First-principles data

wurtzite AlN (P63mc), B on Al's site next to Si on Al's site, charge +1, C1 symmetry; DFT (r2SCAN); ⟨d(B–N)⟩ over 3 N neighbors of the defect B: 1.555 angstrom; ⟨d(Si–N)⟩ over 2 N neighbors of the defect Si: 1.752 angstrom; total magnetic moment (spin contribution): 0 Bohr magnetons